WC predicts that GaFe (Pm$\bar{3}$m, cubic) has a density of states within about 0.4 eV of the Fermi level of 1.103 states/eV per atom, a spin polarisation near the Fermi level of -57.64 % and a largest spin moment on one atom of 0.680 μB.
r2SCAN+D3(BJ) gives TaTi4S7Se3 (P3m1) (on the lattice of TaSn4S7Se3) a density of states within about 0.4 eV of the Fermi level of 0.497 states/eV per atom.
HISS predicts that Au8InSn2 (C2/m) (-1.5% biaxial strain in the (001) plane) has a density of states within about 0.4 eV of the Fermi level of 0.264 states/eV per atom.
PBEsol+SOC predicts that Co$_2$O$_3$ (Ia$\bar{3}$, cubic) (on the lattice of Mn2O3) has a density of states within about 0.4 eV of the Fermi level of 1.002 states/eV per atom, a largest spin moment on one atom of 1.660 μB and a largest orbital moment on one atom, in size of 0.161 μB.